First-principles data

crystal	space group	system	theory	remark	result
Ti<sub>3</sub>Mo<sub>3</sub>Co<sub>7</sub>	R3m	+1.5% biaxial strain in the (11-20) plane	PET-OMAD-S (machine-learned potential)	-	ΔE vs. the undeformed cell 6.868 meV atom⁻¹; average in-plane stress (tensile positive) 5.841 GPa
NbCrN2	P4/mmm	-3% uniaxial strain along [100]	DFT (PBEsol)	doubtful	ΔE vs. the undeformed cell 11.54 meV atom⁻¹
PtCu<sub>3</sub>Al<sub>8</sub>	C222	-3% biaxial strain in the (100) plane, other dimensions held	DFT (PBEsol)	doubtful	ΔE vs. the undeformed cell 26.00 meV atom⁻¹
α-Si<sub>3</sub>N<sub>4</sub>	P31c	+1% biaxial strain in the (0001) plane, other dimensions held	GFN1-xTB (tight binding)	-	ΔE vs. the undeformed cell 3.051 meV atom⁻¹; average in-plane stress (tensile positive) 4.229 GPa
Li2NiW2O8	P-1	-1.5% biaxial strain in the (010) plane	MACE-MPA-0 (machine-learned potential)	-	ΔE vs. the undeformed cell 3.142 meV atom⁻¹; average in-plane stress (tensile positive) -3.072 GPa
HgZnSSe	P3m1	-3% biaxial strain in the (0001) plane	SevenNet-0 (machine-learned potential)	-	ΔE vs. the undeformed cell 11.89 meV atom⁻¹; average in-plane stress (tensile positive) -2.621 GPa
MgSn<sub>5</sub>O<sub>6</sub>	P4mm	-0.75% biaxial strain in the (001) plane	CHGNet 0.3.0+D3(BJ) (machine-learned potential)	-	ΔE vs. the undeformed cell 0.669 meV atom⁻¹; average in-plane stress (tensile positive) -0.866 GPa
alpha-LiAlO2	R-3m	+0.8% uniaxial strain along [1-100]	rigid-ion Morse (force field)	-	ΔE vs. the undeformed cell 0.550 meV atom⁻¹; uniaxial tensile stress (negative in compression) 2.767 GPa
ZrVC<sub>2</sub>	C2/m	-1.6% uniaxial strain along [100]	PET-OMat-S (machine-learned potential)	-	ΔE vs. the undeformed cell 3.068 meV atom⁻¹; uniaxial tensile stress (negative in compression) -5.567 GPa
ordered In<sub>0.75</sub>Ga<sub>0.25</sub>Te	I422	+1.5% biaxial strain in the (110) plane	r2SCAN meta-GGA	-	ΔE vs. the undeformed cell 2.343 meV atom⁻¹; average in-plane stress (tensile positive) 0.794 GPa
MnP-type NiSi	-	+2.4% uniaxial strain along [001]	CHGNet 0.3.0 (machine-learned potential)	doubtful: it relaxed to a cell whose proportions differ from the given one's by over 8%	ΔE vs. the undeformed cell 1.291 meV atom⁻¹; uniaxial tensile stress (negative in compression) 0.899 GPa
Li<sub>2</sub>Co<sub>3</sub>NbO<sub>8</sub>	P6<sub>3</sub>mc	+2.4% uniaxial strain along [11-20]	DFT (PBE)	-	ΔE vs. the undeformed cell 3.322 meV atom⁻¹; uniaxial tensile stress (negative in compression) 4.852 GPa
W<sub>2</sub>CoNi	Pmmm	+2.25% biaxial strain in the (001) plane	SevenNet-0 (machine-learned potential)	-	ΔE vs. the undeformed cell 14.20 meV atom⁻¹; average in-plane stress (tensile positive) 7.915 GPa
ordered Ga<sub>0.5</sub>Al<sub>0.5</sub>P	P3m1	+1% uniaxial strain along [1-100]	GFN1-xTB (tight binding)	-	ΔE vs. the undeformed cell 0.695 meV atom⁻¹; uniaxial tensile stress (negative in compression) 1.022 GPa
wurtzite GaAs	P63mc	+2.4% biaxial strain in the (0001) plane, other dimensions held	GFN1-xTB (tight binding)	-	ΔE vs. the undeformed cell 11.15 meV atom⁻¹; average in-plane stress (tensile positive) 2.920 GPa
ordered ZnS<sub>0.5</sub>Se<sub>0.5</sub>	P3m1	+2% biaxial strain in the (0001) plane	Stillinger-Weber (force field)	-	ΔE vs. the undeformed cell 6.955 meV atom⁻¹; average in-plane stress (tensile positive) 2.576 GPa
ZnS	P3m1	-3.6% biaxial strain in the (0001) plane	Stillinger-Weber (force field)	-	ΔE vs. the undeformed cell 27.52 meV atom⁻¹; average in-plane stress (tensile positive) -7.921 GPa
CdZnSSe	Pmm2	+2% biaxial strain in the (010) plane, other dimensions held	DFT (PBE)	-	ΔE vs. the undeformed cell 6.812 meV atom⁻¹; average in-plane stress (tensile positive) 2.349 GPa
zincblende BP	F-43m	-3% uniaxial strain along [110], other dimensions held	r2SCAN meta-GGA	-	ΔE vs. the undeformed cell 14.65 meV atom⁻¹; uniaxial tensile stress (negative in compression) -13.61 GPa
Fe<sub>2</sub>Co<sub>3</sub>Ni<sub>2</sub>	I4mm	+2.4% uniaxial strain along [110]	PET-OMat-S (machine-learned potential)	-	ΔE vs. the undeformed cell 1.466 meV atom⁻¹; uniaxial tensile stress (negative in compression) 1.859 GPa
Ag3Cu3Sn2	Pm	+3% biaxial strain in the (001) plane	PET-OMAD-S (machine-learned potential)	-	ΔE vs. the undeformed cell 11.51 meV atom⁻¹; average in-plane stress (tensile positive) 3.617 GPa
TiN	-	-3.6% uniaxial strain along [111]	MEAM (force field)	-	ΔE vs. the undeformed cell 14.16 meV atom⁻¹; uniaxial tensile stress (negative in compression) -12.46 GPa
C16 Zr<sub>2</sub>Ni	-	+3% biaxial strain in the (001) plane, other dimensions held	PET-OMAD-S (machine-learned potential)	-	ΔE vs. the undeformed cell 24.89 meV atom⁻¹; average in-plane stress (tensile positive) 7.145 GPa
BaAu<sub>5</sub>	P6/mmm	+4.5% uniaxial strain along [1-100]	r2SCAN meta-GGA	-	ΔE vs. the undeformed cell 2.351 meV atom⁻¹; uniaxial tensile stress (negative in compression) 1.258 GPa